DFT results

| Crystal | Symmetry | Case | Functional | Lowest optical phonon at the zone centre (negative if imaginary) [cm⁻¹] |
|---|---|---|---|---|
| RbAgF3 | Pm-3m | +0.5% uniaxial strain along [111] | SevenNet-0 (machine-learned potential) | 64.64 |